Calculated properties

Crystal; Space group; Case; Theory; Electron work function [eV]; experiment
ZrTiCr2Ge2; P21/m; (112) surface; r2SCAN; 4.24; -
MnTe₂; P3̄m1; (0001) face; r2SCAN; 5.01; -
cubic Laves phase ScFe₂; -; (331) face; r2SCAN; 3.47; -
LuMn₂Al₄; I4/mmm; (321) face; r2SCAN; 3.90; -
MnFe2Pd; Immm; (102) surface; r2SCAN; 4.03; -
MnAl9Si2; P-3m1; (01-13) surface; r2SCAN; 4.18; -
Y₂Fe₃Ru; R3̄m; (101̄1) face; PBEsol; 2.87; -
Mn₂CoGa; P4₂/mnm; (211) face; r2SCAN; 4.38; -
Ni₂Pd₁₃; P1̄; (113) face; r2SCAN; 5.06; -
CuOsO₃; R3̄c; (112̄0) face; r2SCAN; 5.38; -
Ni2Pd3; P4/nmm; (001) surface; r2SCAN; 4.87; -
BaCu₂Ni₂F₁₂; Pn3̄; (100) face; r²SCAN+U; 7.54; -
MoCrRu4ZnAl; P4/mmm; (312) surface; PBEsol; 4.48; -
LiZr₂Co₄Pd₂In₃; Immm; (100) face; r2SCAN; 4.19; -
tetragonal Fe2B; I4/mcm; (103) surface; r2SCAN; 4.41; Fe2B (I4/mcm): work function 3.3 eV
La5Ni2; C2/c; (11-1) surface, no spin; r2SCAN; 2.71; -
full-Heusler ScCo₂Ge; -; (210) face; r2SCAN; 3.80; -
Ni₃AlH; Pm3̄m; (221) face, spin polarization neglected; r2SCAN; 4.64; -
Hf₂MnAl₃; R3̄m; (123̄2) face; r2SCAN; 3.99; -
CeY₂Fe₉; R3̄m; (011̄2) face; r2SCAN; 3.43; -
D03-ordered Fe₃Al; -; (210) face; r2SCAN; 4.31; -
ZrWN₂; Pnma; (101) face; r2SCAN; 3.48; -
Mn₄Ni₃Al; Imm2; (100) face; r2SCAN; 3.95; -
Mn₂Ti₇Nb₂N₉; I4/mmm; (110) face; r2SCAN; 3.06; -